Computed values

WO3 with an amorphous structure, reaction W-O + NH3 → W-NH2 + H-O of one molecule with one W-O bond, at one 1.7 Å bond picked as typical, with the attacked W bonded to 5 O, and the leaving O to 1 W, before the molecule comes; r2SCAN+rVV10 (remark: a learned potential made the glass; its cells are open ones, with large voids); Bader charge of the attacked W: 3.02 e; Bader charge of the leaving O: -0.82 e